Calculated properties

| Compound | Symmetry | Case | Functional | Remark | Result |
|---|---|---|---|---|---|
| Pt5PdCu4 | P4/mmm | - | EAM (force field) | without LO-TO splitting | highest Γ-point phonon frequency 235 cm-1 |
| Pb4SSe2Te | Cmmm | neutral O interstitial, 32-atom cell | DFT-r2SCAN | - | maximum displacement of a host atom from its unrelaxed position 0.611 Å |
| NiTiSi(10-10) slab | P-62m, no. 189 | 15.7 Å thick film | BEEF-vdW | - | work function Φ 3.82 eV |
| Al7AgCa2 | C222, no. 21 | Cd atom occupying an Al lattice site (Cd_Al) (site 4 of 5), 1-in-21 replacement | DFT-HSE06 | - | energy of substitution 0.14 eV |
| PtSnNbS6 | P3m1, no. 156 | Ta atom occupying a Pt lattice site (Ta_Pt), 1-in-4 replacement | r²SCAN+rVV10 | - | a 3.519 Å; unit-cell edge length c 17.41 Å; average nearest-neighbor distance at the 6-coordinate dopant site 2.482 Å; per-atom volume change ΔV/V_0 0.698 % |
| Sn2S3Se | Cm, no. 8 | isolated sheet, 1L | r²SCAN+D3(BJ) | doubtful | E_vac − E_VBM 6.74 eV |
| InNiRbCl6(11-20) slab | P312, no. 149 | 12.7 Å thick film | DFT-PBEsol | - | surface energy per unit area 0.21 J/m² |
| Cd2Th(11-20) slab | P6/mmm, no. 191 | 7.5 Å thick film | DFT-r2SCAN | doubtful | mean density of states in a window of roughly ±0.2 eV centred on E_F 1.042 states/eV per atom |
| VMgF6 | R-3, no. 148 | neutral interstitial F (F_i), 32-atom host supercell | HSE12s | - | net spin magnetisation per cell 3 Bohr magnetons; maximum local spin moment 0.847 Bohr magnetons |
| AgCuZnSnTe4 | I-4 | Au substituting for Zn, 1 in 5 | r²SCAN+SOC | doubtful: it includes the strain energy of another functional's geometry | energy of substitution 1.00 eV |
| In4AuNi2 | - | (10-11) thin film, film thickness ~7 Å, plane indexed on the ordered lattice, Sn replacing the outermost In atoms | DFT-r2SCAN | - | work function Φ 4.28 eV |
| Sr3AsSb | Pmmn | - | DFT-r2SCAN | - | incompressibility 35 GPa |
| BiSn3In(010) slab | P21/m, no. 11 | 6.0 Å thick film | PBEsol+D3(BJ) | - | mean density of states in a window of roughly ±0.2 eV centred on E_F 0.450 states/eV per atom |
| Ba3SSe2 | C2/c, no. 15 | neutral Ba-site vacancy (V_Ba) (site 2 of 2), 36-atom host supercell | DFT (LDA) | doubtful: the moment doesn't fit the electron count, so bands are partly filled on this k-mesh | net spin magnetisation per cell 1.272 Bohr magnetons; maximum local spin moment 0.258 Bohr magnetons |
| V5Ba5O14 | P-3m1, no. 164 | F atom occupying an O lattice site (F_O) (2-fold site), 1-in-14 replacement | DFT-PBEsol | - | mean density of states in a window of roughly ±0.4 eV centred on E_F 0.405 states/eV per atom; spin polarization ratio near the Fermi energy 66.19 %; net spin magnetisation per cell 6 Bohr magnetons; maximum local spin moment 1.347 Bohr magnetons |
| Nb4Ta4CN3 | P3m1, no. 156 | neutral N-site vacancy (V_N) (site 1 of 3), pure-element reservoirs, 48-atom supercell | DFT-HSE06 | doubtful: it includes the strain energy of another functional's geometry | E_f 2.99 eV |
| AuScBaSe3 | Cmcm, no. 63 | Pb atom occupying a Ba lattice site (Pb_Ba), 1-in-6 replacement | DFT-r2SCAN | - | calculated maximum bandgap in the neighbourhood of the Fermi energy 1.131 eV; calculated highest occupied to lowest unoccupied eigenvalue gap 1.131 eV |
| BaRhAg2In4 | R-3m | - | r²SCAN+SOC | doubtful: it includes the strain energy of another functional's geometry | enthalpy of formation -0.33 eV per atom |
| Mo5Nb2Ta(100) slab | I4/mmm, no. 139 | 11.2 Å thick film | rMS-RPBEl | - | work function Φ 4.34 eV |
| Cu5Pt6Sb | Immm, no. 71 | - | PET-OMat-S (machine-learned potential) | - | modulus of rigidity (Hill average) 57.73 GPa; E_Hill 156.6 GPa; Hill-averaged Poisson ratio 0.356; polycrystalline longitudinal sound velocity 4.103 km s⁻¹; shear sound speed (polycrystalline) 1.939 km s⁻¹; Debye temperature from elastic wave velocities 266.3 K |
| SnScY(100) slab | P4/nmm, no. 129 | 10.9 Å thick film | DFT-r2SCAN | - | nearest-neighbor distance averaged over all atoms 3.050 Å; film thickness measured between the outermost atomic centers 8.907 Å; separation of the closest pair of atoms 2.937 Å |
| Al5Ni2Ti | I4/mmm, no. 139 | - | DFT-PBEsol | - | mean density of states in a window of roughly ±0.2 eV centred on E_F 0.312 states/eV per atom; modulus of rigidity (Hill average) 89.79 GPa; E_Hill 219.7 GPa; elastic constant C11 246.4 GPa; elastic constant C12 58.40 GPa; elastic constant C13 89.47 GPa |
| IrSb2(001) slab | P21/c, no. 14 | 6.1 Å thick film | rMS-RPBEl | doubtful: it includes the strain energy of another functional's geometry | surface energy per unit area 0.85 J/m² |
| SnCoTi | P63/mmc, no. 194 | - | DFT-PBEsol | - | enthalpy of formation -0.38 eV per atom |